Computed values

[LAK ΔSCF on r2SCAN geometries] amorphous InGaZnO4 of low density (4.75 g/cm³), In atom (with a share of the trapped electrons; neighbours O at 2.12, 2.17, 2.20 and 2.57 Å; nearest metal Ga at 2.95 Å; 1.68 Å from the defect) at an O vacancy (charge 0; the missing O was bonded to 1 In, 1 Ga and 1 Zn; nearest metals In at 1.7 Å, Ga at 1.7 Å, Zn at 2.4 Å, Ga at 3.0 Å and Zn at 3.7 Å) (remark: not checked against measurements; a learned potential made the glass): In 3d core-level shift (CLS) from the mean In binding energy in the pristine film = 0.00 eV